Compound; Functional; Remark; Energy difference ΔE per cation relative to the parent oxide crystal [eV]
amorphous SiO2/HfO2 gate stack with PO_x dipole layer; DFT-r2SCAN; a learned potential made the glass; -0.727